First-principles data

When the reaction aniline → NHPh* + H* (by N-H scission, with the H going to the surface's O) on W(110), with half a layer of O in threefold hollows (2×1) (1.13 nm² cell) is calculated with r2SCAN+rVV10, the Bader charge of the reacting W atom at the transition state is 0.38 e, the Bader charge of the reacting O atom at the transition state is -1.20 e, the Bader charge of the reacting N atom at the transition state is -1.26 e and the Bader charge of the reacting H atom at the transition state is 0.60 e.